Q: What does CAM-B3LYP give for InGa2BAs4 (Pmm2)?
A: The calculated band gap is 3.47 eV.

Q: What does HSE06 give for Ca1 O6 Pb1 Ti2 (Pmm2)?
A: The calculated band gap is 3.96 eV.

Q: What does HSE06 give for Br2 Ca1 Cl2 (P-1)?
A: The calculated band gap is 3.56 eV.

Task: estimate the PBEsol result for Sr2Cr3As2O2 (I-4m2) (at 12 GPa).
Answer: calculated band gap 0.00 eV

Q: What does HSE06 give for I4 In2 Pb1 (C2/m)?
A: The calculated band gap is 2.16 eV.

Q: What does OFR2 give for Hf1 Mo1 Sn1 (I4mm)?
A: The calculated band gap is 0.00 eV.

Q: What does mBEEF give for MgCd2HgS4 (I-42m)?
A: The calculated band gap is 1.85 eV.

Task: estimate the B3LYP result for CdHg2Se3 (P3m1).
Answer: calculated band gap 0.42 eV

Q: What does LDA give for Ir1 Ni1 Pt2 (Pmmm)?
A: The calculated band gap is 0.00 eV.

Q: What does HSEsol give for C5 Si4 Ti1 (I-4)?
A: The calculated band gap is 2.66 eV.

Task: estimate the HSE06 result for Pd1 Pt1 W1 (Cmcm) (+3.6% biaxial strain in the (100) plane).
Answer: calculated band gap 0.00 eV

Task: estimate the MN12-SX result for ordered NaAlSe1.5S0.5 (P1).
Answer: calculated band gap 3.71 eV

Q: What does HISS give for Al1 Ga3 N3 P1 (Pm) (+1.6% uniaxial strain along [100], other dimensions held)?
A: The calculated band gap is 1.27 eV.

Task: estimate the HSE06 result for Hg2Zn2STe3 (Pm) (at 4 GPa).
Answer: calculated band gap 0.39 eV

Task: estimate the HSE06 result for Ba2LaTaO6 (C2/m).
Answer: calculated band gap 5.10 eV

Q: What does BLYP give for F6 Rb1 Sb1 (R-3) (remark: doubtful: it relaxed to a cell whose proportions differ from the given one's by over 8%)?
A: The calculated band gap is 4.24 eV.

Task: estimate the LDA result for BaPbHf2O6 (Cm).
Answer: calculated band gap 2.94 eV

Task: estimate the SCAN+rVV10 result for ordered Mg0.75Zn0.25O (Cmmm).
Answer: calculated band gap 4.21 eV

Task: estimate the PBEsol result for TaNbNi2 (P4/mmm).
Answer: calculated band gap 0.00 eV

Q: What does HSE06+D3(BJ) give for Pt1 S6 Sn1 Ti1 (R3)?
A: The calculated band gap is 1.18 eV.

Task: estimate the vdW-DF result for Br1 Ga1 O4 Sb2 (P4/mmm) (on the lattice of InSb2O4Br).
Answer: calculated band gap 1.04 eV

Task: estimate the LC-ωPBE result for zinc-blende SiGe (F-43m).
Answer: calculated band gap 5.38 eV
Experimentally, Si0.5Ge0.5 (alloy, amorphous) has an optical gap of 1.43 eV (film, hydrogenated a-Si,Ge:H, about 50 at.% Ge, magnetron sputtered, Tauc plot).

Q: What does M06-SX give for MgPt3O8 (R-3m)?
A: The calculated band gap is 0.00 eV.

Task: estimate the HSE06 result for pyrochlore Lu2Ti2O7 (Fd-3m).
Answer: calculated band gap 4.32 eV